Simulation summary

amorphous indium gallium zinc oxide with an atomic ratio of In:Ga:Zn = 1:1:4, O atom (neighbours Ga at 1.83 Å (which has 4 O), Zn at 1.93 Å (4 O), In at 2.22 Å (6 O)), quenched structure 4, no defects, broadening of 1 eV, energy axis shifted so the ZnO peak matches experiment | LAK with a full core hole on r2SCAN geometries (remark: such values missed their lab check; a learned potential made the glass) | E_onset (O K-edge, σ = 0.25 Mb) 531.64 eV | centroid energy of the O K-edge absorption spectrum between 528 and 548 eV 538.36 eV | energy position of peak 1 of 4 in the O K-edge X-ray absorption near-edge structure 533.7 eV | hν at the 2nd of 4 O K-edge absorption maxima 536.6 eV | photon energy at the 3rd of 4 O K-edge absorption maxima 538.8 eV | O K-edge XAS peak position (4th of 4 peaks) 544.4 eV
a-InGaZnO₄ (cooling rate 3 K/ps), O atom (neighbours Zn at 2.03 Å (which has 4 O), In at 2.14 Å (5 O), In at 2.16 Å (5 O), In at 2.20 Å (6 O)), quenched structure 2, no defects, broadening of 1 eV, energy axis shifted so the ZnO peak matches experiment | r2SCAN with half a core hole (remark: such values missed their lab check; a learned potential made the glass) | E_onset (O K-edge, σ = 0.25 Mb) 531.75 eV | centroid energy of the O K-edge absorption spectrum between 528 and 548 eV 538.46 eV | energy position of peak 1 of 2 in the O K-edge X-ray absorption near-edge structure 533.5 eV | hν at the 2nd of 2 O K-edge absorption maxima 538.8 eV
amorphous indium-gallium oxide (3:1 In:Ga), O atom (neighbours Ga at 1.89 Å (which has 4 O), In at 2.29 Å (5 O), In at 2.34 Å (5 O), In at 2.36 Å (6 O)), quenched structure 2, no defects, broadening of 1 eV, energy axis shifted so the ZnO peak matches experiment | r2SCAN with a full core hole (remark: such values missed their lab check; a learned potential made the glass) | E_onset (O K-edge, σ = 0.25 Mb) 531.77 eV | centroid energy of the O K-edge absorption spectrum between 528 and 548 eV 538.05 eV | energy position of peak 1 of 2 in the O K-edge X-ray absorption near-edge structure 533.4 eV | hν at the 2nd of 2 O K-edge absorption maxima 537.4 eV
amorphous form of In₂O₃, O atom (of a hydroxyl; neighbours In at 2.14 Å (which has 5 O), In at 2.25 Å (6 O); H at 0.989 Å; 0.99 Å from the defect) at interstitial H (charge +1; as a hydroxyl; nearest metals In at 2.7 Å, In at 2.7 Å, In at 2.8 Å, In at 3.1 Å and In at 3.3 Å), 1 eV smearing, energy calibration from the experimental ZnO peak position | r2SCAN with a full core hole (remark: such values missed their lab check; a learned potential made the glass; includes a lasting rearrangement of the glass) | E_onset (O K-edge, σ = 0.25 Mb) 532.65 eV | centroid energy of the O K-edge absorption spectrum between 528 and 548 eV 538.93 eV | energy position of peak 1 of 2 in the O K-edge X-ray absorption near-edge structure 534.8 eV | hν at the 2nd of 2 O K-edge absorption maxima 537.5 eV
amorphous indium gallium zinc oxide with an atomic ratio of In:Ga:Zn = 1:2:1, O atom (of a hydroxyl; neighbours Ga at 1.92 Å (which has 4 O), Ga at 1.99 Å (5 O); H at 0.981 Å; 0.98 Å from the defect) at interstitial H (charge +1; as a hydroxyl; nearest metals Ga at 2.4 Å, Ga at 2.4 Å, Ga at 2.7 Å, Ga at 2.8 Å and Ga at 3.2 Å), 1 eV smearing, energy calibration from the experimental ZnO peak position | LAK with a full core hole on r2SCAN geometries (remark: such values missed their lab check; a learned potential made the glass; includes a lasting rearrangement of the glass) | E_onset (O K-edge, σ = 0.25 Mb) 534.21 eV | centroid energy of the O K-edge absorption spectrum between 528 and 548 eV 539.74 eV | energy position of peak 1 of 2 in the O K-edge X-ray absorption near-edge structure 536.9 eV | hν at the 2nd of 2 O K-edge absorption maxima 538.9 eV
amorphous In-Ga-Zn oxide (In:Ga:Zn = 2:1:2), O atom (of those within 4 Å) whose 1s level changes most at an O vacancy (charge 0) | r2SCAN with half a core hole (remark: such values missed their lab check; a learned potential made the glass; some sites may ionize in a larger cell) | mean O K-edge absorption onset over 16 sites (cross-section threshold 0.25 Mb, 1 eV broadening, calibrated to the measured ZnO peak) 531.69 eV | lowest O K-edge XAS onset energy among 16 sites (at a cross section of 0.25 Mb, broadened by 1 eV, aligned to the experimental ZnO peak) 530.72 eV | highest site-resolved O K-edge NEXAFS onset (16 sites, threshold of 0.25 Mb, spectra broadened by 1 eV and calibrated to the experimental peak of ZnO) 532.74 eV | O K-edge onset std. dev. (1σ, 16 sites) 0.62 eV | average O K-edge NEXAFS onset energy (4 sites each bonded to 2 Ga and 1 Zn, 0.25 Mb cross-section criterion, 1 eV broadening, aligned using the experimental ZnO peak) 532.43 eV | average O K-edge NEXAFS onset energy (4 sites each bonded to 2 In and 2 Zn, 0.25 Mb cross-section criterion, 1 eV broadening, aligned using the experimental ZnO peak) 531.34 eV
amorphous indium gallium zinc oxide with an atomic ratio of In:Ga:Zn = 4:1:1, O atom (neighbours Ga at 1.87 Å (which has 5 O), In at 2.10 Å (6 O), In at 2.10 Å (5 O); 2.39 Å from the defect) at an O vacancy (charge +2; the missing O was bonded to 3 In and 1 Zn; nearest metals In at 2.4 Å, In at 2.4 Å, In at 2.5 Å, Zn at 2.5 Å and Zn at 3.2 Å), 1 eV smearing, energy calibration from the experimental ZnO peak position | r2SCAN with half a core hole (remark: such values missed their lab check; a learned potential made the glass) | E_onset (O K-edge, σ = 0.25 Mb) 531.95 eV | centroid energy of the O K-edge absorption spectrum between 528 and 548 eV 538.89 eV | energy position of peak 1 of 4 in the O K-edge X-ray absorption near-edge structure 534.3 eV | hν at the 2nd of 4 O K-edge absorption maxima 536.3 eV | photon energy at the 3rd of 4 O K-edge absorption maxima 539.1 eV | O K-edge XAS peak position (4th of 4 peaks) 546.3 eV
amorphous indium-zinc oxide (1:3 In:Zn), O atom (neighbours Zn at 1.94 Å (which has 4 O), Zn at 2.01 Å (4 O), Zn at 2.03 Å (4 O), In at 2.06 Å (5 O)), quenched structure 3 without defects, reorganized into a lower-energy form, spectrum broadened by 1 eV, energy scale aligned using the measured ZnO peak | r2SCAN with a full core hole (remark: such values missed their lab check; a learned potential made the glass) | E_onset (O K-edge, σ = 0.25 Mb) 531.72 eV | centroid energy of the O K-edge absorption spectrum between 528 and 548 eV 538.87 eV | energy position of peak 1 of 4 in the O K-edge X-ray absorption near-edge structure 534.4 eV | hν at the 2nd of 4 O K-edge absorption maxima 538.8 eV | photon energy at the 3rd of 4 O K-edge absorption maxima 543.2 eV | O K-edge XAS peak position (4th of 4 peaks) 547.2 eV
amorphous indium gallium zinc oxide with an atomic ratio of In:Ga:Zn = 1:1:2, O atom (neighbours Ga at 1.80 Å (which has 4 O), Ga at 2.06 Å (6 O), In at 2.11 Å (5 O); 3.51 Å from the defect) at an O vacancy (charge 0; the missing O was bonded to 1 In, 1 Ga and 2 Zn; nearest metals Zn at 1.6 Å, Zn at 1.7 Å, In at 2.1 Å, Ga at 2.9 Å and Ga at 3.7 Å), 1 eV smearing, energy calibration from the experimental ZnO peak position | LAK with a full core hole on r2SCAN geometries (remark: such values missed their lab check; a learned potential made the glass; includes a lasting rearrangement of the glass) | E_onset (O K-edge, σ = 0.25 Mb) 531.66 eV | centroid energy of the O K-edge absorption spectrum between 528 and 548 eV 538.70 eV | energy position of peak 1 of 4 in the O K-edge X-ray absorption near-edge structure 533.3 eV | hν at the 2nd of 4 O K-edge absorption maxima 535.5 eV | photon energy at the 3rd of 4 O K-edge absorption maxima 540.1 eV | O K-edge XAS peak position (4th of 4 peaks) 546.6 eV
amorphous indium gallium zinc oxide with an atomic ratio of In:Ga:Zn = 1:3:2, O atom (neighbours Ga at 1.88 Å (which has 4 O), Ga at 1.91 Å (4 O), Zn at 2.00 Å (5 O), In at 2.30 Å (5 O)), quenched structure 3, no defects, broadening of 1 eV, energy axis shifted so the ZnO peak matches experiment | LAK with a full core hole on r2SCAN geometries (remark: such values missed their lab check; a learned potential made the glass) | E_onset (O K-edge, σ = 0.25 Mb) 532.89 eV | centroid energy of the O K-edge absorption spectrum between 528 and 548 eV 538.79 eV | energy position of peak 1 of 4 in the O K-edge X-ray absorption near-edge structure 534.7 eV | hν at the 2nd of 4 O K-edge absorption maxima 537.2 eV | photon energy at the 3rd of 4 O K-edge absorption maxima 544.1 eV | O K-edge XAS peak position (4th of 4 peaks) 546.8 eV
amorphous indium gallium zinc oxide with an atomic ratio of In:Ga:Zn = 1:3:6, O atom (neighbours Ga at 1.87 Å (which has 4 O), Zn at 2.07 Å (4 O), Zn at 2.07 Å (4 O), In at 2.24 Å (5 O)), quenched structure 3, no defects, broadening of 1 eV, energy axis shifted so the ZnO peak matches experiment | r2SCAN with a full core hole (remark: such values missed their lab check; a learned potential made the glass) | E_onset (O K-edge, σ = 0.25 Mb) 532.21 eV | centroid energy of the O K-edge absorption spectrum between 528 and 548 eV 538.70 eV | energy position of peak 1 of 3 in the O K-edge X-ray absorption near-edge structure 534.6 eV | hν at the 2nd of 3 O K-edge absorption maxima 537.9 eV | photon energy at the 3rd of 3 O K-edge absorption maxima 544.1 eV
amorphous form of Ga₂O₃, O atom (neighbours Ga at 1.81 Å (which has 4 O), Ga at 1.81 Å (4 O); 2.89 Å from the defect) at an O vacancy (charge 0; the missing O was bonded to 3 Ga; nearest metals Ga at 1.4 Å, Ga at 1.5 Å, Ga at 2.3 Å, Ga at 3.2 Å and Ga at 3.6 Å), 1 eV smearing, energy calibration from the experimental ZnO peak position | r2SCAN with a full core hole (remark: such values missed their lab check; a learned potential made the glass) | E_onset (O K-edge, σ = 0.25 Mb) 531.80 eV | centroid energy of the O K-edge absorption spectrum between 528 and 548 eV 538.25 eV | energy position of peak 1 of 4 in the O K-edge X-ray absorption near-edge structure 533.7 eV | hν at the 2nd of 4 O K-edge absorption maxima 536.1 eV | photon energy at the 3rd of 4 O K-edge absorption maxima 542.7 eV | O K-edge XAS peak position (4th of 4 peaks) 547.0 eV
amorphous In-Ga-Zn oxide (In:Ga:Zn = 5:1:6), mean spectrum of 8 random O atoms, defect-free, quenched sample 2, 1 eV broadening, energy scale calibrated to ZnO's measured peak | r2SCAN with a full core hole (remark: such values missed their lab check; a learned potential made the glass) | E_onset (O K-edge, σ = 0.25 Mb) 531.51 eV | centroid energy of the O K-edge absorption spectrum between 528 and 548 eV 538.35 eV | energy position of peak 1 of 2 in the O K-edge X-ray absorption near-edge structure 533.9 eV | hν at the 2nd of 2 O K-edge absorption maxima 538.0 eV
amorphous indium-gallium oxide (1:1 In:Ga), O atom (neighbours In at 2.04 Å (which has 6 O), In at 2.14 Å (5 O), In at 2.15 Å (7 O); 3.4 Å from the defect) at an O vacancy (charge 0; the missing O was bonded to 1 In and 2 Ga; nearest metals Ga at 1.4 Å, Ga at 1.6 Å, In at 2.6 Å, In at 3.8 Å and In at 3.9 Å), 1 eV smearing, energy calibration from the experimental ZnO peak position | r2SCAN with a full core hole (remark: such values missed their lab check; a learned potential made the glass) | E_onset (O K-edge, σ = 0.25 Mb) 531.28 eV | centroid energy of the O K-edge absorption spectrum between 528 and 548 eV 538.41 eV | energy position of peak 1 of 5 in the O K-edge X-ray absorption near-edge structure 533.3 eV | hν at the 2nd of 5 O K-edge absorption maxima 538.4 eV | photon energy at the 3rd of 5 O K-edge absorption maxima 540.2 eV | O K-edge XAS peak position (4th of 5 peaks) 543.4 eV
amorphous indium gallium zinc oxide with an atomic ratio of In:Ga:Zn = 5:1:3, O atom (neighbours Ga at 1.85 Å (which has 4 O), In at 2.06 Å (4 O), In at 2.14 Å (5 O); 2.52 Å from the defect) at an O vacancy (charge 0; the missing O was bonded to 4 In; nearest metals In at 1.8 Å, In at 2.2 Å, In at 2.3 Å, In at 2.5 Å and In at 3.7 Å), 1 eV smearing, energy calibration from the experimental ZnO peak position | r2SCAN with half a core hole (remark: such values missed their lab check; a learned potential made the glass) | E_onset (O K-edge, σ = 0.25 Mb) 531.05 eV | centroid energy of the O K-edge absorption spectrum between 528 and 548 eV 538.56 eV | energy position of peak 1 of 4 in the O K-edge X-ray absorption near-edge structure 534.1 eV | hν at the 2nd of 4 O K-edge absorption maxima 537.8 eV | photon energy at the 3rd of 4 O K-edge absorption maxima 539.4 eV | O K-edge XAS peak position (4th of 4 peaks) 541.4 eV
amorphous indium gallium zinc oxide with an atomic ratio of In:Ga:Zn = 10:1:1, O atom (of those within 4 Å) whose 1s level changes most at an O vacancy (charge +2) | r2SCAN with half a core hole (remark: such values missed their lab check; a learned potential made the glass; some sites aren't minima in HSE06; some sites include a lasting rearrangement of the glass) | mean O K-edge absorption onset over 16 sites (cross-section threshold 0.25 Mb, 1 eV broadening, calibrated to the measured ZnO peak) 531.13 eV | lowest O K-edge XAS onset energy among 16 sites (at a cross section of 0.25 Mb, broadened by 1 eV, aligned to the experimental ZnO peak) 530.19 eV | highest site-resolved O K-edge NEXAFS onset (16 sites, threshold of 0.25 Mb, spectra broadened by 1 eV and calibrated to the experimental peak of ZnO) 532.00 eV | O K-edge onset std. dev. (1σ, 16 sites) 0.47 eV | average O K-edge NEXAFS onset energy (3 sites each bonded to 3 In and 1 Zn, 0.25 Mb cross-section criterion, 1 eV broadening, aligned using the experimental ZnO peak) 531.08 eV | site-averaged O K-edge XANES onset energy (6 sites with 4 In nearest neighbors, 0.25 Mb cross-section criterion, 1 eV broadening, energy scale aligned with the measured ZnO peak) 531.09 eV